- hafnium(II) chloride (P63/mmc): HSE06+D3 calculated band gap 1.33 eV
- LiN3 (C2/m): r²SCANh formation energy from the elements -0.13 eV/atom [expt.: formation enthalpy 2.6 kcal/mol, or 0.0282 eV/atom (298 K)]
- LiSm2IrO6 (P21/c): HSE06 hybrid DFT (remark: 4f levels left out) calculated band gap 1.52 eV
- Cu2SnSiSe4 (P3121): r²SCANh volume 23.6 A^3/atom
- LaNb7O19 (P321): HSE06 hybrid DFT calculated minimum direct energy gap 3.83 eV, calculated band-gap energy (incl. SOC) 3.59 eV, crystallographic density D_x 5.39 g/cm³, formation energy with respect to competing phases 11 meV per atom
- YRhGe (Pnma): r2SCAN meta-GGA shear modulus 61 GPa, E 157 GPa
- ScZr3Ru4 (Im-3m), wavelength: 1550, thickness: 10: r²SCAN, from the optical spectrum ħω_p (Drude) 5.26 eV
- ScCrTe3 (P6322): HSE06 hybrid DFT calculated minimum direct energy gap 0.36 eV, crystallographic density D_x 5.70 g/cm³, formation energy with respect to competing phases 88 meV per atom
- ordered Hf0.5Zr0.5Cl4 (C2): r2SCAN meta-GGA bulk modulus B 18 GPa
- Y2O2Te (I4/mmm): r2SCAN meta-GGA formation energy from the elements -3.25 eV/atom
- orthorhombic Bi2MoO6: GGA-PBEsol shear modulus 47 GPa, E 106 GPa
- HgZn2SbI3 (Pmm2): r²SCAN+rVV10 shear modulus 9 GPa, E 24 GPa
- KNaCaSiS4 (P21): HSE06 hybrid DFT magnetization M 0.00 μB/atom
- As2SeS2 (P21): r²SCAN+rVV10 volume 25.4 A^3/atom
- ordered NiIn0.5Ga0.5 (P63/mmc), spin-orbit: if heavy: phonons alone in r²SCAN, at 300 K r2SCAN electron-phonon resistivity at room temperature, SOC-corrected where applicable 7.01 μΩ-cm, r2SCAN electron mean free path at room temperature, including any spin-orbit correction 14.3 nm
- MoSiP2S (P3m1), temperature: 300: r²SCAN+rVV10 κ_ph ∥ c (300 K, BTE, r2SCAN) 3.80 W/(m·K)
- CuAgP4 (P21/c), (100) slab: r2SCAN meta-GGA specific surface energy 0.42 J/m²
- Na2CuO2 (Immm), temperature: 300: r²SCAN+U (remark: without scattering by spins) phonon thermal conductivity κ_ph in the direction where it is highest, from the Boltzmann equation with r2SCAN+U at room temperature 30.24 W/(m·K), directionally averaged isotopically pure lattice thermal conductivity κ_lat at room temperature from the Boltzmann transport equation with r²SCAN+U 16.69 W/(m·K), BTE-calculated LTC along the a axis at room temperature using r2SCAN+U 11.23 W/(m·K), b-axis κ_L at room temperature from the phonon BTE with r2SCAN+U 30.24 W/(m·K), phonon thermal conductivity in the c direction at room temperature from the BTE with r2SCAN+U force constants 8.33 W/(m·K)
- InGa3N4 (P63mc), (10-10) surface, another cut: r2SCAN meta-GGA specific surface energy 1.71 J/m²
- antimony(III) oxide fluoride (P4/nmm): r²SCAN+rVV10 with the gap of HSE06, with independent particles extinction coefficient κ of the film at a wavelength of 193 nm 0.83, refractive index n of the film at 193 nm 2.44
- Nd14Bi6O15 (Immm): r²SCAN+rVV10 formation energy from the elements -2.94 eV/atom
- AlSbTe (Pnma): HSE06 hybrid DFT calculated minimum direct energy gap 1.56 eV
- Zr2ReCN (P4/nmm): r2SCAN meta-GGA formation energy from the elements -1.24 eV/atom
- LiBe5NOF12 (P1): r²SCAN+rVV10 volume 11.4 A^3/atom
- Ba3Bi2O (Cmcm): r²SCAN+rVV10, from the optical spectrum ħω_p (Drude) 3.64 eV
- BaGeSi (Pmn21), temperature: 300: r2SCAN meta-GGA κ_ph ∥ c (300 K, BTE, r2SCAN) 1.12 W/(m·K)
- MoAs2Te2 (R-3m): r²SCAN+rVV10 formation energy from the elements -0.17 eV/atom
- CaCo2O4 (Pnma), temperature: 300: r²SCAN+rVV10 maximum directional lattice thermal conductivity at room temperature from the Boltzmann transport equation with r2SCAN 53.71 W/(m·K), directionally averaged lattice thermal conductivity κ_l at room temperature for a monoisotopic composition (Peierls–Boltzmann equation, r2SCAN) 32.73 W/(m·K), Γ_4ph/Γ_total of heat-carrying phonons at room temperature (r2SCAN, BTE) 2.5 %, κ-weighted median phonon MFP (r2SCAN, BTE, 300 K) 63.8 nm, lattice thermal conductivity along the a axis at room temperature from the Boltzmann transport equation with r2SCAN 20.43 W/(m·K), lattice thermal conductivity along the b axis at room temperature (BTE, r2SCAN) 53.71 W/(m·K)
- MgTiTaN3 (P-6m2): r2SCAN meta-GGA formation energy from the elements -1.51 eV/atom
- YSb3Se6 (P21/c): TASK calculated TASK band gap indirectness (E_dir − E_g) 0.06 eV
- NiMoN2 (P63/mmc): r2SCAN meta-GGA shear modulus 157 GPa, E 398 GPa
- NaBiSe2 (R-3m): r²SCAN+rVV10 shear modulus 25 GPa, E 63 GPa